Crystal & Symmetry & Theory & Result \\
\hline
CuBe$_{2}$BS$_{4}$ & I-4, tetragonal & HSE06 & V/N 14.3 Å^3/atom \\
RbLi6SbO6 & R-3m & r²SCAN & lattice thermal conductivity along the most conductive direction at 300 K (BTE, r2SCAN) 9.70 W/mK \\
Ca4LuO(BO3)3 & Cm & HSE06 & theoretical minimum direct band gap 6.25 eV \\
GeV$_{2}$O$_{6}$ & C2/m, monoclinic & r2SCAN+U & G 91 GPa; Young's modulus 235 GPa \\